Computed values

compound & symmetry & functional & second-order elastic constant C$_{11}$ [GPa] & second-order elastic constant C$_{12}$ [GPa] & second-order elastic constant C$_{13}$ [GPa] & second-order elastic constant C$_{22}$ [GPa] & second-order elastic constant C$_{23}$ [GPa] & second-order elastic constant C$_{33}$ [GPa] \\
\hline
CsFe(HPO4)F2 & C2221 & r2SCAN+U & 90.1 & 30.8 & 32.6 & 68.7 & 33.9 & 101 \\